Simulation summary

| compound | symmetry | case | functional | remark | result |
|---|---|---|---|---|---|
| a-HfO2/a-InGaZnO4 interface with a nearby oxygen vacancy | - | 1.1 Å into the amorphous HfO2 from interface 1, total charge 0, reaction: the O vacancy + H2 → 2 H on its cations | DFT-HSE06 | one path at one site in one model; may include a change elsewhere in the stack; not checked against measurements | energy of the final state relative to the neutral site alone and H2 in the gas -1.70 eV |
| SiClCH2CHCH2* → CH2CHCH2* + SiCl* on Ni/Si-terminated NiSi(111) | - | - | RPBE//rev-vdW-DF2 | not checked against measurements; the surface itself rearranges | reaction energy (each species adsorbed separately) -0.72 eV |
| porous organosilicate glass (SiCOH) with two methyl groups to three Si (modelled as Si27C18O45H54) | - | one CO2 molecule | PBE0-D3(BJ) on r²SCAN+rVV10 geometries | not checked against measurements; the glass is a bond-switching model; in some cells the gas only turns or shifts at the saddle, or the top is approximate, as no saddle converged, or a lower path may be missing, or one of the path's saddles is unconfirmed, so the barrier may be too low | barrier to permeation (highest point of the easiest path through the glass, relative to the free gas, median over 5 cells) -0.19 eV; barrier to diffusion (highest point of the easiest path through the glass, relative to the lowest site, median over 5 cells) 0.16 eV |
| tBuCOOH adsorbed on bare α-MoO3(010) | - | molecularly adsorbed at 0.77 per nm² | r²SCAN+rVV10 | - | net Bader charge on the adsorbate 0.03 e; vacuum level shift on adsorption -0.43 eV |
| gaseous SnH2(tBu) | - | name: (tert-butyl)dihydridotin | ωB97X-D3(BJ) | - | zero-point energy 3.643 eV |
| freestanding HfO2 membrane with (111) faces and 4 cation layers, derived from the polar oIII polymorph (Pca2_1) | - | P along c, adsorption of 1 OH⁻ on the P+ surface and 1 H⁺ on the P− surface per 45 Å² | r²SCAN+rVV10 | not checked against measurements | surface energy (mean of both faces, relative to the crystal and free H2O at 0 K) 1.3 J/m²; energy relative to the bulk monoclinic (P21/c) phase and free H2O at 0 K 493.8 meV per cation; energy of the crystal that it was cut from relative to the bulk monoclinic (P21/c) phase 44.8 meV per cation; energy change from the bare film (per pair of charges put on the faces, taking up H2O, negative if favorable) -2.477 eV |
| the gas-phase reaction CH3CH2OH + Si(OH)(OSiH3)3 → H2O + Si(OSiH3)3(OCH2CH3) | - | second reactant: a molecular model of a lone silanol; surface modeled: silica | r²SCAN-D4//ωB97X-D3(BJ) | not checked against measurements | reaction enthalpy at 298 K -6.0 kJ/mol |
| β-Si3N4(0001) surface terminated with 6.0 NH2 and 6.0 NH per nm² | - | band of the twist of NH2 bonded to two Si (mixed with the Mo-N stretch of N bonded to Mo and Si; the higher in wavenumber of 2 such; one mode per cell) at the reacting site after the step N-MoF5* + NH3 → N-MoF4(NH2)* + HF (earlier: MoF6 binds at N-H and loses F as HF; one surface proton had also moved), 1.5 nm² surface cell | r²SCAN+rVV10 | not checked against measurements; the product may have lower forms | infrared intensity (per cell, field normal to the surface) 48 km/mol |
| a-InGaZnO (In:Ga:Zn = 1:1:2) | - | In atom (bonded to 5 O; 3.47 Å from the defect) at an O vacancy holding one H (charge +1; as H on metal; the missing O was bonded to 1 In and 2 Zn; nearest metals Zn at 1.8 Å, Zn at 1.9 Å, In at 2.8 Å, Zn at 2.8 Å and Zn at 3.3 Å) | DFT-r2SCAN | not checked against measurements; a learned potential made the glass; without the cell's charged background, about 0.2 eV higher per unit of positive charge; with the core hole its sign may differ | initial-state In 1s binding-energy shift (relative to its element's mean in the defect-free film) 0.22 eV; initial-state In 1s binding-energy shift (relative to the same atom without the defect) 0.14 eV |
| CH2C(CH2)N* → CH2CN* + CH2* over Ni-terminated δ-Ni2Si (100) (b < a < c) | - | - | optB88-vdW//rev-vdW-DF2 | the same calculation in rev-vdW-DF2 missed its lab check | activation barrier from the adsorbed reactant 1.42 eV |
| RuB2 | Pmmn | r2SCAN structure, axes a < c < b | DFT-PBEsol | - | mean Fermi velocity 5.03 ×10⁵ m/s |
| non-polar orthorhombic (Pbcn) Hf0.5Zr0.5O2 with S on 3.12% of the anion sites | - | fully relaxed Hf16Zr16O62S2 supercell, one special quasi-random structure | HSE06 on r²SCAN+rVV10 geometries | not checked against measurements | highest filled level relative to the polar Pca21 phase's (aligned at the anions) -0.36 eV; lowest empty level relative to the polar Pca21 phase's (aligned at the anions) 0.16 eV |